Calculated properties

* CuAu-ordered AlGaN₂ (P4̄m2, #115): HSE06 calculated Eg (direct) 4.17 eV, calculated Eg^SOC 4.16 eV
* hexagonal AlPdTb: r²SCAN V/N 19.8 A^3/atom
* SrCoGe2O6 (C2/c): r2SCAN+U shortest Ge–O bond length 1.72 Å, shortest Co–O bond length 2.10 Å, shortest Sr–O bond length 2.49 Å
* GaGePd₆ (I4̄2m, #121): r²SCAN real part of the relative permittivity at 633 nm -4.6, imaginary part of the dielectric function at 633 nm 25
* LaNi2GaSn (P4/nmm): r²SCAN CIELAB lightness L* 73, a* (CIELAB colour) 7, b* 3, C*ab 7
* AgO₈ScSe₂ (C2/m, #12): r²SCAN elastic stiffness constant C46 9.0 GPa
* AgS₃SrY (P2₁/m, #11): r²SCAN B/G ratio 1.84, longitudinal sound velocity vL 4.63 km/s, vt 2.60 km/s, average speed of sound 2.89 km/s, Debye temperature 300 K, minimum lattice contribution to the thermal conductivity 0.66 W/m·K
* AuLiTe₃Th (Cmcm, #63): r2SCAN+rVV10 V/N 30.1 A^3/atom
* LaRhAl4 (Cmcm): r²SCAN reflectance at 450 nm 52 %, reflectance at 550 nm 58 %, reflectance at 633 nm 59 %, reflectance at 650 nm 59 %
* Sr3PtZn2 (Pnma): r²SCAN V/N 30.6 A^3/atom
* Ti₂O(PO₄)₂·2H₂O (P1̄, #2): r²SCAN E_f -2.29 eV per atom
* L21 Cu₂InSc: r²SCAN interband ε2 at 3 eV 11, interband ε2 at 5 eV 10
* B₄MoSc (Immm, #71): r²SCAN free-carrier plasma energy without interband screening 5.62 eV, minimum principal-axis bare plasma energy ħω_p,min 4.46 eV, first (lowest) plasmon energy 22.38 eV, solar absorptivity of the opaque material 43 %, luminous transmittance T_lum for a 10 nm thin film 26 %, energy width ΔE of the hyperbolic window 0.00 eV
* Ga₅MnSc₂ (I4/mmm, #139): r²SCAN slope of ln(magnetic moment) vs. ln(volume) 0.40, bulk modulus −V(∂P/∂V) 86.4 GPa
* AlBaBrCl₄ (C2/m, #12): r2SCAN+rVV10 Vzz at the Ba nucleus 7.26 ×10²¹ V/m², EFG asymmetry parameter η at the Ba site 0.76, Ba quadrupolar coupling constant CQ (absolute value) 41.4 MHz, highest nuclear quadrupole resonance frequency of barium 22.6 MHz, Vzz at the Al nucleus 1.23 ×10²¹ V/m², EFG asymmetry parameter η at the Al site 0.71
* CGeMn₃ (I4/mcm, #140): r²SCAN real part of the relative permittivity at 633 nm 1.2, imaginary part of the dielectric function at 633 nm 22
* Ca₃CrN₃ (Cmcm, #63): r²SCAN electron effective mass along a 0.54 m_0, c-axis electron effective mass 1.4 m_0, electron effective mass along the b axis 1.7 m_0
* InNbRh₂ (P4/mmm, #123): r²SCAN Vzz at the In nucleus -4.22 ×10²¹ V/m², EFG asymmetry parameter η at the In site 0.00, In quadrupolar coupling constant CQ (absolute value) 78.7 MHz, highest nuclear quadrupole resonance frequency of indium 13.1 MHz
* Hf2AuZn6 (P-3m1): r²SCAN ρλ along the worst axis 13.6 ×10⁻¹⁶ Ω m²
* HLuS (P6̄m2, #187): r²SCAN shortest Lu–H bond length 2.10 Å, shortest Lu–S bond length 2.79 Å
* MgHfIr2 (P4/mmm): r²SCAN small-sphere absorption in water over the 400–700 nm range 18 μm²/μm³, small-sphere absorption in water over the 700–1350 nm range 4.5 μm²/μm³
* As₃MgRh₄Sr₂ (P4̄m2, #115): r²SCAN real part of the relative permittivity at 633 nm 0.20, imaginary part of the dielectric function at 633 nm 16
* NaCaFeF6 (P321): r2SCAN+U shortest Fe–F bond length 1.94 Å, shortest Na–F bond length 2.20 Å, shortest Ca–F bond length 2.25 Å
* HfTi2Pd4As4 (Pm): r²SCAN As 4s PDOS per atom integrated over occupied states 1.6, centroid of the occupied As 4s PDOS (EF = 0) -12.08 eV, As 4p PDOS per atom integrated over occupied states 3.8, centroid of the occupied As 4p PDOS (EF = 0) -4.19 eV